Calculated properties

crystal, system, method, remark, Bader charge on Zn in the ground state [e], Bader charge of Zn with the core hole (hole charge included) [e]
hydroxylated wurtzite ZnO(0001) (5.6 bridging OH/nm²), "surface Zn atom (bonded to 3 O, and to F of the adsorbate; 1.2 Å below the adsorbate-free surface's top heavy atom) beside reacted HF (split into F (on Zn) and H (on O)), adsorbate coverage of 0.92 per nm²", r²SCAN on r²SCAN+rVV10 geometries, the slab has an unscreened polarization field; other products may be lower, 1.31, 1.90
amorphous InGaZnO4 with 6.9 OH per nm², "surface Zn atom (bonded to 3 O, and to O of the adsorbate; 1.0 Å below the adsorbate-free surface's top heavy atom) beside reacted CO2 (turned into CHO3 (with OH from the slab, on In and Zn)), coverage 0.86 per nm²", r²SCAN on r²SCAN+rVV10 geometries, "one small patch, and a learned potential made the glass; the surface is metastable, as it has a lower form; other products may be lower", 1.32, 1.92